First-principles data

| Formula | Symmetry | Case | Method | Remark | Result | measured |
|---|---|---|---|---|---|---|
| rhombohedral AgVO$_3$ | No. 167 | - | r2SCAN meta-GGA | doubtful: the gap is so narrow that the bands may be crossed or inverted | calculated E$_g$^dir 0.074 eV | - |
| tetragonal InAlAsP | No. 115 | - | M08-HX | - | calculated E$_g$^dir 3.751 eV | - |
| layered perovskite Rb$_2$MgF$_4$ | - | +3% uniaxial strain along [100] | AM05 | - | calculated E$_g$^dir 6.513 eV | - |
| tetragonal Cs$_2$SeCl$_4$Br$_2$ | No. 139 | +3% biaxial strain in the (001) plane, other dimensions held | DSH | - | calculated E$_g$^dir 4.424 eV | - |
| monoclinic Bi$_2$Te$_3$ | No. 12 | - | r²SCAN+D3(BJ) | - | calculated E$_g$^dir 0.532 eV | Bi2Te3 (R-3m): smallest direct gap 0.18 eV |
| orthorhombic RbSe | No. 71 | on the lattice of KSe | GW (G₀W₀@PBEsol) | - | calculated E$_g$^dir 3.389 eV | - |
| Fr2K2OBr2 | I4/mmm | on the lattice of Fr2K2OI2 | HSE06 hybrid DFT | - | calculated E$_g$^dir 2.137 eV | - |
| trigonal Sn$_2$SiS$_3$Se$_3$ | No. 156 | - | HSE06+D3(BJ) | - | calculated E$_g$^dir 1.742 eV; hole conductivity effective mass (directional harmonic mean) 0.546 m0; G$_{Hill}$ 27.63 GPa; Hill Young's modulus E$_H$ 68.53 GPa; c$_{11}$ 144.2 GPa; c$_{12}$ 42.31 GPa | - |
| rhombohedral NaSr$_2$RbCl$_6$ | No. 146 | - | DD-r²SCANH | - | calculated E$_g$^dir 8.826 eV | - |
| Na2Ga2OSe3 | C2 | - | HISS+SOC | - | calculated E$_g$^dir 3.444 eV | - |
| orthorhombic SeO$_2$ | No. 19 | - | B1WC | - | calculated E$_g$^dir 4.698 eV | - |
| tetragonal InAl$_2$BN$_4$ | No. 111 | - | MS2 | - | calculated E$_g$^dir 2.183 eV | - |
| cubic SiF$_4$ | No. 217 | at 2 GPa | DD-r²SCANH | - | calculated E$_g$^dir 16.01 eV | - |
| tetragonal ZnSnP$_2$ | No. 115 | -1% biaxial strain in the (001) plane | HSEsol | - | calculated E$_g$^dir 1.364 eV | unstrained ZnSnP2 (I-42d): band gap 1.45 eV (298 K) |
| tetragonal Li$_3$NbO$_4$ | No. 139 | at 9 GPa | HSE06 hybrid DFT | - | calculated E$_g$^dir 2.727 eV | - |
| stannite-type ZnCu2GeS4 | - | biaxially strained by -1.5% in the (001) plane, cell otherwise fixed | DFT (PBEsol) | - | calculated E$_g$^dir 0.525 eV | unstrained ZnCu2GeS4 (stannite, I-42m): band gap 2.25 eV (300 K, direct) |
| orthorhombic SrCa$_2$SSe$_2$ | No. 71 | -3.6% biaxial strain in the (001) plane | QSGW | - | calculated E$_g$^dir 4.474 eV | - |
| monoclinic Sn$_3$STe$_2$ | No. 8 | - | LC-ωPBE | - | calculated E$_g$^dir 3.907 eV | - |
| hexagonal KTaSe$_2$ | No. 187 | - | DFT-LDA | - | calculated E$_g$^dir 1.163 eV | - |
| orthorhombic BrCl | No. 63 | -0.5% biaxial strain in the (100) plane | PBE0 | - | calculated E$_g$^dir 4.082 eV | - |
| trigonal Li$_3$YSc$_2$S$_3$Te$_3$ | No. 157 | +1.6% biaxial strain in the (10-10) plane, other dimensions held | HSE06 hybrid DFT | - | calculated E$_g$^dir 2.445 eV; strain-induced change in total energy 3.907 meV atom⁻¹; average in-plane stress (tensile positive) 1.536 GPa | - |
| rhombohedral HgZn$_5$S$_4$Te$_2$ | No. 146 | +3% shear strain between [11-20] and [0001] | HSE06 hybrid DFT | - | calculated E$_g$^dir 1.521 eV; strain-induced change in total energy 1.491 meV atom⁻¹; tangential stress 0.669 GPa | - |
| monoclinic Al$_2$Cu$_2$S$_2$TeSe | No. 8 | on the lattice of Sc2Cu2S2TeSe | HSE06 hybrid DFT | - | calculated E$_g$^dir 1.537 eV | - |
| rhombohedral Ge$_3$Bi$_2$Se$_2$Te$_4$ | No. 160 | - | HSE06 hybrid DFT | - | calculated E$_g$^dir 0.565 eV | - |
| monoclinic Cs$_2$CN$_2$ | No. 12 | - | rVV10 | - | calculated E$_g$^dir 2.595 eV | - |
| tetragonal MgAgP | No. 129 | - | HSE06 hybrid DFT | - | calculated E$_g$^dir 0.225 eV | - |
| trigonal Zr$_2$SnS$_5$Se | No. 156 | at 3 GPa | rVV10 | - | calculated E$_g$^dir 1.048 eV | - |
| beta-HfMo2O8 | C2/c | -1.5% uniaxial strain along [100] | HSE06 hybrid DFT | - | calculated E$_g$^dir 4.553 eV; strain-induced change in total energy 0.871 meV atom⁻¹; uniaxial normal stress (compression negative) -1.380 GPa | - |
| wurtzite ZnO | No. 186 | +4.5% shear strain between [0001] and [1-100] | HSEsol | - | calculated E$_g$^dir 2.337 eV | unstrained ZnO (wurtzite, P63mc): band gap 3.4 eV (300 K) |
| trigonal ScIn$_2$N$_3$ | No. 164 | -1% biaxial strain in the (0001) plane | PBE0 | - | calculated E$_g$^dir 2.951 eV | - |
| orthorhombic MgCd$_4$S$_2$Se$_3$ | No. 44 | -1.5% biaxial strain in the (001) plane | HSE06 hybrid DFT | - | calculated E$_g$^dir 1.944 eV | - |
| zinc-blende BeS | No. 216 | at 1.5 GPa | HSE06 hybrid DFT | - | calculated E$_g$^dir 6.939 eV | - |